Q: What does r2SCAN give for Sr3Y8CuF32 (strontium yttrium copper fluoride) (space group No. 1)?
A: The V/N is 13.1 Å3/atom.

Q: What does r2SCAN give for intermetallic Zr2GaAl3 (space group No. 194)?
A: The average vacancy-set energy is 1.74 eV.

Q: What does r2SCAN give for Ti4NbN5 (titanium niobium nitride) (space group No. 194)?
A: The computed band gap is 0.00 eV.

Q: What does r2SCAN give for Cr2MnGeC6Te2 (space group P3m1)?
A: The net spin moment is 0.29 μB per atom.

Task: estimate the r2SCAN+rVV10 result for RbZr2OTe2 (space group P4/mmm).
Answer: formation energy per atom -1.75 eV/atom

Task: estimate the the study of doping limits (r2SCAN+rVV10, against HSE06's band edges) result for Mg31HgSe31 (space group P4mm).
Answer: p-type pinning energy relative to the VBM 0.86 eV, upper limit of the Fermi level under n-type doping, measured down from the CBM 0.82 eV and doping limit (lesser of n-type and p-type) 0.82 eV

Task: estimate the r2SCAN+rVV10 result for CdZn3Te4 (cadmium zinc telluride) (space group No. 121).
Answer: formation energy per atom -0.52 eV/atom

Task: estimate the r2SCAN result for a (001)-oriented surface of Ba2ZrSe2S2 (space group No. 139).
Answer: ionisation energy 4.90 eV

Q: What does r2SCAN+rVV10 give for the (100) surface of Nd6CuW2O13Cl5 (space group P-1)?
A: The specific surface energy is 0.77 J m-2.

Task: estimate the r2SCAN result for a (10-12)-oriented surface of intermetallic Ta4Rh3 (space group No. 191).
Answer: work function Φ 4.29 eV

Task: estimate the r2SCAN result for V3AuC2 (vanadium gold carbide) (space group No. 194).
Answer: compression modulus 222 GPa

Task: estimate the r2SCAN result for a (001)-oriented surface of Ca3Lu2Ge5 (calcium lutetium germanide) (space group No. 62).
Answer: specific surface energy 0.99 J m-2